MnSn [C2/m, No. 12]
functional: AM05
magnetic moment per atom: 1.5 μB per atom

Ni₄Pt₇ [P1̄, No. 2]
functional: DFT (r2SCAN)
magnetic moment per atom: 0.5 μB per atom

SmAlH6 [R-3m]
functional: DFT (PBEsol)
magnetic moment per atom: 0.6 μB per atom

Ba₂FeO₆Ru [Fm3̄m, No. 225], +1.5% uniaxial strain along [111]
functional: DFT (PBEsol)
magnetic moment per atom: 0.7 μB per atom

Co₅W [Cmmm, No. 65], -1.2% biaxial strain in the (001) plane
functional: DFT (PBEsol)
magnetic moment per atom: 0.6 μB per atom

AlC₂Cr₂Ti [P6₃/mmc, No. 194]
functional: r²SCAN+rVV10
magnetic moment per atom: 0.6 μB per atom

CrGaRh [P3m1, No. 156]
functional: r²SCAN+SOC
magnetic moment per atom: 1.1 μB per atom

O₂V [Cmcm, No. 63], +1.5% biaxial strain in the (001) plane
functional: hybrid DFT (HSE06)
magnetic moment per atom: 0.3 μB per atom